We ran B2GP-PLYP-D3(BJ)//ωB97X-D3(BJ) on gaseous CF2ClCF2Cl (name: 1,2-dichlorotetrafluoroethane) (remark: not checked against measurements; DFT may falsely share the charge between the ion's pieces) and found that its adiabatic ionization energy (the cation is much stretched) is 11.48 eV.